Computed values

r²SCAN+rVV10 predicts that the etch step (*O)ZrF3 + HF(g) → *OH + ZrF4(g) (HF breaking the last Zr-O back bond; once the site has reacted with 2 HF; Zr in place of the reacting Si atom; the site also has a dative bond to *OH) on α-cristobalite SiO2(101) with 4.9 single silanols per nm² (1.63 nm² cell) has a vacuum-aligned HOMO level of the starting slab of -8.51 eV, an E_LUMO (slab, before reaction, vs. vacuum) of -2.16 eV, a highest occupied orbital energy ε_HOMO of the slab relative to E_vac (post-step, any volatile product removed) of -7.86 eV and a position of the slab's lowest empty electronic level after the step and loss of any gaseous product (vacuum level set to zero) of -1.39 eV.